At the r2SCAN molecular dynamics level, the recoil ejection of HfCl from the surface of HfO$_{2}$($\bar{1}$11) in its monoclinic phase, terminated by 2.3 terminal and 2.3 bridging OH per square nanometre, with OH then replaced by Cl at a density of 3.1 per square nanometre (one trajectory at a recoil energy of 24.47 eV, collective outward-normal kick to HfCl including bridging ligands, 6 Hf-O, 1 Hf-Cl and 1 Cl-Hf surface bonds, Hf 2.51 Å below the highest atom, 1.31 nm² cell, 0 K, departing species defined as the kicked atoms and any ligands hanging on them, excluding any that split off) shows a force opposing the fragment's departure at 95.8 fs of 4.91 eV/Å, a force opposing the fragment's departure at 115.3 fs of 3.77 eV/Å, a force opposing the fragment's departure at 137.8 fs of 1.20 eV/Å, a force opposing the fragment's departure at 161.8 fs of 1.40 eV/Å, a force opposing the fragment's departure at 187.3 fs of 0.17 eV/Å and a force opposing the fragment's departure at 214.3 fs of 2.64 eV/Å. According to r2SCAN molecular dynamics, the recoil ejection of MoN from the surface of surface obtained by adding 1.2 N atoms per nm² to bare Mo(110) (recoil of 9.319 eV along the outward normal given to the entire MoN group with the ligands it shares with neighbours, 10 Mo–Mo and 3 N–Mo bonds to the surface, Mo 1.10 Å beneath the top atom, cell area 0.84 nm², 0 K, one trajectory, leaving fragment counted as the kicked atoms and ligands that stayed on, excluding any that detached) has a force opposing the fragment's departure at 147.86 fs of 4.37 eV/Å, a force opposing the fragment's departure at 201.01 fs of 4.31 eV/Å and a force opposing the fragment's departure at 228.41 fs of 0.17 eV/Å. At the r2SCAN molecular dynamics level, the recoil ejection of SiH from the surface of β-Si$_{3}$N$_{4}$ (0001) face with 6.0 Si–H/nm² plus 6.0 NH/nm² (SiH given 19.9 eV along the outward surface normal as one unit, bound by 3 Si-N bonds, Si 1.16 Å beneath the top atom, 1.50 nm² cell, T = 0 K, one MD run, leaving fragment counted as the kicked atoms and any ligands that stayed on them, without those that detached) (remark: may be off, as the trajectory didn't conserve energy well) shows a force opposing the fragment's departure at 4.74 fs of 7.59 eV/Å, a force opposing the fragment's departure at 9.6 fs of 9.47 eV/Å, a force opposing the fragment's departure at 15.49 fs of 7.82 eV/Å, a force opposing the fragment's departure at 23.19 fs of 7.27 eV/Å, a force opposing the fragment's departure at 34.41 fs of 5.45 eV/Å and a force opposing the fragment's departure at 196.7 fs of -1.66 eV/Å. According to r2SCAN molecular dynamics, the recoil ejection of SiCl(OH) from the surface of rearranged form of amorphous SiO2 with OH, then modified (added HCl: 1.4 per nm²) (kick along the outward normal to the group SiCl(OH) as a whole, which has 2 Si-O bonds to the surface and whose Si lies 2.65 Å below the highest atom, 1.45 nm² cell at 0 K, one trajectory after a recoil of 17.84 eV, the departing fragment being the kicked atoms with any ligands that hung on them, less any that have broken away) (remark: may be off, as the trajectory didn't conserve energy well; a learned potential made the glass) has a force opposing the fragment's departure at 8.22 fs of 8.22 eV/Å, a force opposing the fragment's departure at 16.79 fs of 9.31 eV/Å, a force opposing the fragment's departure at 28.77 fs of 8.34 eV/Å, a force opposing the fragment's departure at 43.65 fs of 2.22 eV/Å, a force opposing the fragment's departure at 64.61 fs of 4.18 eV/Å and a force opposing the fragment's departure at 108.78 fs of 0.76 eV/Å. At the r2SCAN molecular dynamics level, the recoil ejection of SiH from the surface of Si(100)-(2×1), with one H on each dimer atom (kick 50° from the outward normal at a random open azimuth to the group SiH as a whole, which has 3 Si-Si bonds to the surface and whose Si lies 1.39 Å below the highest atom, 1.18 nm² cell at 0 K, one trajectory after a recoil of 10.14 eV, the departing fragment being the kicked atoms with any ligands that hung on them, less any that have broken away) shows a force opposing the fragment's departure at 155.13 fs of -0.99 eV/Å and a force opposing the fragment's departure at 259.48 fs of -0.30 eV/Å. According to r2SCAN molecular dynamics, the recoil ejection of TiF from the surface of fluorinated anatase TiO2(101), with 5.2 terminal F and 5.2 bridging F per nm² (kick along the outward normal to the group TiF as a whole with ligands that it shared with its neighbours, which has 5 Ti-O and 1 F-Ti bonds to the surface and whose Ti lies 2.80 Å below the highest atom, 1.16 nm² cell at 0 K, one trajectory after a recoil of 24.8 eV, the departing fragment being the kicked atoms with any ligands that hung on them, less any that have broken away) has a force opposing the fragment's departure at 58.51 fs of 3.54 eV/Å, a force opposing the fragment's departure at 73.94 fs of 2.02 eV/Å, a force opposing the fragment's departure at 89.27 fs of 2.59 eV/Å, a force opposing the fragment's departure at 109.56 fs of -0.14 eV/Å and a force opposing the fragment's departure at 130.07 fs of -0.29 eV/Å. According to r2SCAN molecular dynamics, the recoil ejection of ZnCl from the surface of initially bare wurtzite ZnO(10-10), then modified (O replaced by 2 Cl: 0.7 per nm²) (kick along the outward normal to the group ZnCl as a whole with ligands that it shared with its neighbours, which has 2 Zn-O, 1 Zn-Cl and 1 Cl-Zn bonds to the surface and whose Zn lies 1.71 Å below the highest atom, 1.34 nm² cell at 0 K, one trajectory after a recoil of 7.225 eV, the departing fragment being the kicked atoms with any ligands that hung on them, less any that have broken away) (remark: may be off, as the trajectory didn't conserve energy well) has a force opposing the fragment's departure at 202.6 fs of 1.73 eV/Å and a force opposing the fragment's departure at 271.6 fs of 0.82 eV/Å. At the r2SCAN molecular dynamics level, the recoil ejection of AlF from the surface of AlN(0001) with three F for every four top Al atoms (13.7 eV recoil along the outward surface normal applied to AlF as a unit, bridging ligands included, 3 Al-N and 1 F-Al surface bonds, Al 1.81 Å beneath the topmost atom, 1.00 nm² supercell, T = 0 K, single MD trajectory, fragment taken as the kicked atoms with any ligands carried along, less any that detached) shows a force opposing the fragment's departure at 104.63 fs of -2.13 eV/Å, a force opposing the fragment's departure at 127.31 fs of 2.39 eV/Å and a force opposing the fragment's departure at 163.78 fs of -0.16 eV/Å. At the r2SCAN molecular dynamics level, the recoil ejection of AlF2 from the surface of rearranged form of amorphous Al2O3 with OH, then modified (added HF: 1.8 per nm²) (kick along the outward normal to the group AlF2 as a whole, which has 2 Al-O bonds to the surface and whose Al lies 1.68 Å below the highest atom, 1.11 nm² cell at 0 K, one trajectory after a recoil of 18.77 eV, the departing fragment being the kicked atoms with any ligands that hung on them, less any that have broken away) (remark: may be off, as the trajectory didn't conserve energy well; a learned potential made the glass) shows a force opposing the fragment's departure at 7.25 fs of 4.06 eV/Å, a force opposing the fragment's departure at 14.61 fs of 4.77 eV/Å, a force opposing the fragment's departure at 22.21 fs of 4.59 eV/Å, a force opposing the fragment's departure at 30.25 fs of 4.20 eV/Å, a force opposing the fragment's departure at 40.46 fs of 3.76 eV/Å and a force opposing the fragment's departure at 50.96 fs of 3.47 eV/Å.